Within TASK, a near-interface O vacancy with N incorporated in an amorphous Al2O3/bixbyite In2O3(001) stack (2.4 Å into the bixbyite In2O3 from interface 1) (remark: one site in one model; a metastable level in HSE06; includes a wider rearrangement of the stack; the same calculation in HSE06 missed its lab check) is found to have a +2/+1 transition level above the VBM of bixbyite In2O3 of 0.92 eV.